{"compound": "CH3O on Al/Co-terminated CoAl(110)", "method": "RPBE//rev-vdW-DF2", "remark": "the same calculation in rev-vdW-DF2 missed its lab check", "formation energy referenced to gas-phase CH4, H2O and H2 [eV]": 0.90}